DFT results

amorphous InGaZnO4 of low density (4.75 g/cm³), O atom (bonded to 2 In, 1 Ga and 1 Zn; 2.59 Å from the defect) at an O vacancy holding one H (charge +1; as H on metal; the missing O was bonded to 2 Ga and 1 Zn; nearest metals Zn at 2.0 Å, Ga at 2.5 Å, Ga at 3.3 Å, In at 3.6 Å and In at 3.7 Å) by LAK on r²SCAN geometries (remark: such values missed their lab check; a learned potential made the glass; includes a lasting rearrangement of the glass) → ¹⁷O C_Q 3.97 MHz
amorphous Ga<sub>2</sub>O<sub>3</sub> (a-Ga<sub>2</sub>O<sub>3</sub>), O atom (bonded to 3 Ga; 2.98 Å from the defect) at an O vacancy (charge 0; the missing O was bonded to 3 Ga; nearest metals Ga at 1.3 Å, Ga at 1.7 Å, Ga at 2.4 Å, Ga at 3.3 Å and Ga at 3.7 Å) by HSE06 on r²SCAN geometries (remark: such values missed their lab check; a learned potential made the glass) → ¹⁷O C_Q 6.21 MHz
amorphous In-Ga-Zn oxide (In:Ga:Zn = 1:3:6), O atom (bonded to 4 Zn; 2.96 Å from the defect) at an O vacancy (charge +2; the missing O was bonded to 4 Zn; nearest metals Zn at 2.2 Å, Zn at 2.3 Å, Zn at 2.5 Å, Zn at 2.6 Å and Zn at 2.7 Å) by HSE06 on r²SCAN geometries (remark: such values missed their lab check; a learned potential made the glass) → ¹⁷O C_Q 3.29 MHz
amorphous In-Zn-O with In:Zn = 1:3, O atom (bonded to 2 In and 2 Zn; 2.63 Å from the defect) at an O vacancy (charge +2; the missing O was bonded to 4 In; nearest metals In at 2.2 Å, In at 2.5 Å, In at 2.6 Å, In at 2.6 Å and Zn at 2.9 Å) by HSE06 on r²SCAN geometries (remark: such values missed their lab check; a learned potential made the glass) → ¹⁷O C_Q 4.15 MHz